Formula  Space group  Case  Theory  Remark  Result  experiment
CoCl<sub>2</sub>  -  2D form  r2SCAN  -  electron affinity (EA) 5.28 eV  -
MoSe<sub>2</sub>  -  2D form, bilayer, 180° twist, Se above a hollow site  HSE06@PBE  -  electron affinity (EA) 3.55 eV  -
Pt  Fm-3m  -  LDA (VWN)  -  N(E) within ~0.4 eV of E<sub>F</sub> 1.490 states/eV per atom; orientationally averaged unscreened plasma frequency 8.904 eV; orientationally averaged ρλ figure of merit 3.438 10⁻¹⁶ Ω m²  plasma energy = 5.1 eV
PtSSe  -  sheet, two layers, turned 180°, S over Pt  HSE06  -  theoretical bandgap 1.32 eV  -
SnPtS<sub>2</sub>SeTe  No. 6  2/2 superlattice  PBEsol  -  calculated density 6.962 g/cc; mean nearest-neighbor separation 2.525 Å; a-axis length 5.723 Å; unit cell dimension b 3.765 Å; unit-cell parameter c 12.94 Å; conventional unit-cell parameter β 90.42 deg  -
Ge4S2TeSe  Pm  2 + 2 superlattice  LDA  doubtful: it includes the strain energy of another functional's geometry  formation energy per atom -0.33 eV/atom  -
Li<sub>2</sub>CuAgF<sub>4</sub>  No. 164  2/2 superlattice  PBEsol  -  atomic volume 10.0 Å³/atom  -
MoSeTe  -  2D form  HSE06  -  theoretical E<sub>g</sub>^dir 1.940 eV  -
Nb2CN  Pmm2  -  PBE  -  a-axis length 2.868 Å; unit cell dimension b 3.014 Å; unit-cell parameter c 5.203 Å; calculated density 7.819 g/cc; mean nearest-neighbor separation 2.244 Å; average distance between Nb and its 6 nearest neighbours 2.253 Å  -
FeBr<sub>2</sub>  -  2D form, 180°-twisted bilayer, Br-on-Br stacking  PBE  -  magnetic moment per atom 1.33 μ_B/atom  -
BaPd2As2  C2/m  -  PBE  -  formation energy per atom -0.80 eV/atom  -
K2AgAs  Cmcm  -  PET-OMAD-S (machine-learned potential)  -  formation energy per atom -0.37 eV/atom  -
Al<sub>6</sub>SnAu  No. 129  2/2 superlattice  PBE  doubtful: it includes the strain energy of another functional's geometry  formation energy per atom 0.03 eV/atom  -
ZrAsBr  -  2D form, bilayer, parallel stacking, As over As  HSE06@PBE  doubtful  electron affinity (EA) 3.21 eV  -
WS2  -  sheet, two layers, turned 180°, S over W  r2SCAN+rVV10  -  ionization potential 5.45 eV  -
Mo6SiGe  F4132  2 + 2 superlattice  PET-OMat-S (machine-learned potential)  -  bulk elastic modulus 234 GPa  -